Computed values

At the vdW-DF-cx level, Li2BaGeS4 (I-42m) shows a magnetic moment of 0.00 μB/atom.

According to r²SCAN+rVV10, PbBaO<sub>2</sub> (C2/m) has a magnetic moment of 0.00 μB/atom.

According to r²SCAN, TbSc4S5 (R-3m) (remark: 4f moments left out) has a magnetic moment of 0.00 μB/atom.

At the r²SCAN+rVV10 level, InAgSe (P4/nmm) shows a magnetic moment of 0.00 μB/atom.